We ran r2SCAN with semicore states on a Zn atom (bonded to 5 O at 2.01 to 2.16 Å) in In-Ga-Zn oxide (amorphous, 2:1:2 metal atomic ratio) (quenched structure 5, no defects) (remark: such values missed their lab check; a learned potential made the glass) and found that its C_Q (e²qQ/h) of ⁶⁷Zn is 17.5 MHz.
When the zirconium-hydrogen pair (Zr_{Al}–Hᵢ) in corundum (alumina) (defect charge -1, electron spin 1/2, point symmetry ~C1) is calculated with DD-PBE0 on HSE06 geometries, the total spin-up minus spin-down population of the Al atoms is 0.04 electrons, the total spin-up minus spin-down population of the H atoms is 0.05 electrons, the total spin-up minus spin-down population of the O atoms is 0.25 electrons and the total spin-up minus spin-down population of the Zr atoms is 0.66 electrons.